We ran PET-MAD-S 1.6 (machine-learned potential) on tetragonal AgLiCl2 [P-4m2] and found that its arithmetic mean of the Voigt and Reuss shear moduli is 3.46 GPa, its isotropic Young's modulus in the Voigt–Reuss–Hill (VRH) scheme is 10.00 GPa, its single-crystal elastic constant C11 is 37.11 GPa, its single-crystal elastic constant C12 is 22.85 GPa, its single-crystal elastic constant C13 is 30.17 GPa and its single-crystal elastic constant C33 is 38.23 GPa. We ran PET-OMAD-S (machine-learned potential) on orthorhombic AgCu3K3Cs [Pmm2] and found that its arithmetic mean of the Voigt and Reuss shear moduli is 5.54 GPa, its isotropic Young's modulus in the Voigt–Reuss–Hill (VRH) scheme is 14.49 GPa, its largest normal-mode wavenumber at the simulation cell's Brillouin-zone center is 246.2 cm^-1, its energy relative to the composition-weighted average of Cs4Cu3Ag and K4Cu3Ag in their Pmm2 forms is 6.785 meV atom⁻¹, its νH is 0.308 and its aggregate compressional wave velocity VP is 2.419 km/s. We ran SevenNet-0 (machine-learned potential) on tetragonal TaScBa2O6 [P4/mmm] and found that its arithmetic mean of the Voigt and Reuss shear moduli is 85.82 GPa, its isotropic Young's modulus in the Voigt–Reuss–Hill (VRH) scheme is 214.1 GPa, its single-crystal elastic constant C11 is 245.8 GPa, its single-crystal elastic constant C12 is 77.41 GPa, its single-crystal elastic constant C13 is 86.08 GPa and its single-crystal elastic constant C33 is 286.6 GPa. When monoclinic AlScSi2O7 [C2] is calculated with MACE-MPA-0 (machine-learned potential), the arithmetic mean of the Voigt and Reuss shear moduli is 73.67 GPa, the isotropic Young's modulus in the Voigt–Reuss–Hill (VRH) scheme is 192.7 GPa, the νH is 0.307, the aggregate compressional wave velocity VP is 8.870 km/s, the shear sound speed (polycrystalline) is 4.676 km/s and the Debye temperature ΘD from the average sound velocity is 705.1 K.